Computed values

When LiAgAl2S4 (I-4, No. 82) is calculated with PET-OMAD-S+D3(BJ) (machine-learned potential), the formation energy is -1.09 eV per atom.